Simulation summary

With PBEsol, we obtain for a (100) slab of BaMgAsF (≈11-Å-thick layer with the outermost As substituted by P, indices in the ordered crystal's lattice basis) an ionisation energy of 3.74 eV. With HSE06, we obtain for the (11-20) surface of Ti2Fe3Sb2 (space group R3m) (6.3 Å film) an ionisation energy of 4.35 eV. With SG4, we obtain for a two-dimensional (2D) nanosheet of monoclinic ordered W$_{0.5}$Mo$_{0.5}$O$_3$ (space group Pm) (N = 2 layers) (remark: doubtful) an ionisation energy of 7.56 eV. With LDA, we obtain for orthorhombic CsHg$_2$GaSe$_4$(001) (space group I222) (film thickness 13.7 Å) an ionisation energy of 5.64 eV. With r²SCAN, we obtain for monoclinic Sc$_4$GeO$_8$(100) (space group C2/m) (film thickness 5.0 Å) an ionisation energy of 6.38 eV. Calculations on the (101) surface of NaTlO2 (space group I41/amd) (12.8 Å film) with LDA yield an ionisation energy of 5.02 eV. Experimentally, InAs (F-43m) has an ionisation energy of 5.31 eV (photothreshold). Calculations on tetragonal indium monoarsenide(001) (space group P4$_2$/mnm) (film thickness 6.5 Å) with HSEsol yield an ionisation energy of 5.26 eV. Calculations on trigonal Ti$_3$Pt$_2$NiGe$_3$(11-20) (space group P3m1) (film thickness 4.1 Å) with r2SCAN+rVV10 yield an ionisation energy of 4.35 eV. With PBEsol, we obtain for the (110) surface of Cs3H2F (space group I4/mmm) (12.2 Å film) an ionisation energy of 3.02 eV. With LDA, we obtain for tetragonal ordered HgSe$_{0.5}$Te$_{0.5}$(100) (space group P-4m2) (film thickness 6.7 Å) an ionisation energy of 5.14 eV. With HSE06, we obtain for monoclinic Sc$_2$Ge$_2$Te$_5$(010) (space group Cm) (film thickness 5.8 Å) an ionisation energy of 5.37 eV. With rVV10, we obtain for a two-dimensional (2D) nanosheet of triclinic Si$_2$Te$_2$I (space group P-1) (N = 2 layers) an ionisation energy of 4.95 eV. With HISS, we obtain for a (101) slab of cadmium monoxide (approximately 10 Å thick, with Mg on the outermost Cd sites) an ionisation energy of 6.76 eV. Calculations on orthorhombic ordered PbS$_{0.5}$Se$_{0.5}$(100) (space group Fmmm) (film thickness 10.6 Å) with BEEF-vdW yield an ionisation energy of 4.61 eV. Calculations on orthorhombic ordered Mg$_{0.5}$Zn$_{0.5}$S(110) (space group Pmn2$_1$) (film thickness 10.1 Å) with v2-sregTM yield an ionisation energy of 6.29 eV. Calculations on a sheet of Sb2Te3 (space group P-3m1) (2 layers) with SCAN+rVV10 yield an ionisation energy of 4.89 eV.